First-principles data

crystal & symmetry & case & theory & remark & result \\
\hline
ZnAlPS & - & thin (11-20)-oriented layer, around 13 Å in thickness, indices relative to the ordered structure's axes, outermost P exchanged for As & DFT-PBEsol & - & electron affinity 4.1 eV \\
Ta3Sn & Pm-3n & Be substituting for Sn, 6.25% Be & DFT-r2SCAN & doubtful: the k-mesh, or the interpolation on it, may be too coarse & density of states within about 0.4 eV of the Fermi level 0.932 states/eV per atom \\
CaAu3Sn3(010) surface & P21/m & 4.7 Å thick film & vdW-DF2 & - & work function 3.6 eV \\
LaNbPO & P4/nmm & (100) surface, 12.0 Å film & MS0 & doubtful: it includes the strain energy of another functional's geometry & surface energy 1.4 J/m² \\
V4AuAlC2 & P-6m2 & neutral Al vacancy, pure-element reservoirs, 32-atom supercell & PET-OMat-S (machine-learned potential) & - & formation energy 2.8 eV \\
HfTi2GeO8 & Pmm2 & Bi substituting for Ge, 1 in 4 & DD-r2SCANH & - & calculated gap between filled and empty levels 1.577 eV; net spin moment of the cell 1 μB; largest spin moment on one atom 0.167 μB \\
AuAl & P4/nmm & (110) surface, 10.0 Å film & DFT-PBEsol & - & density of states within about 0.2 eV of the Fermi level 0.241 states/eV per atom \\
InNiBi & F-43m & Al-for-Ni substitution, sublattice concentration 1/8 & DFT-r2SCAN & - & lattice constant a 6.454 Å; mean distance from the doped site to its 8 nearest neighbours 2.911 Å; change in volume per atom 3.231 % \\
Ba2UCuO6(100) surface & I4/m & 5.7 Å thick film & DFT-HSE06 & - & ionization potential 5.5 eV \\
NbPdSi & Pnma & Ni substituting for Pd, 1 in 8 & DFT-HSE06 & - & density of states within about 0.4 eV of the Fermi level 0.414 states/eV per atom \\
Ba2YZrO6 & C2/m & Cl substituting for O (5-fold site), 1 in 18 & DFT-PBEsol & - & density of states within about 0.4 eV of the Fermi level 0.769 states/eV per atom \\
InGa4P2N2Sb & Cm & - & optPBE-vdW & doubtful & density of states within about 0.4 eV of the Fermi level 0.100 states/eV per atom \\